Simulation summary

Formula; Space group; System; Theory; Result
MnRuRhSi; #216; -; PBEsol; "electronic DOS in a window of about ±0.4 eV centered on the Fermi energy 0.519 states/eV per atom; spin polarisation of the electronic states near the Fermi level 88.48 %; largest on-site spin moment 3.253 μB"
Ag3AsO4; #218; Ta at the As position, 25% Ta-doped; TM; electronic DOS in a window of about ±0.4 eV centered on the Fermi energy 0.298 states/eV per atom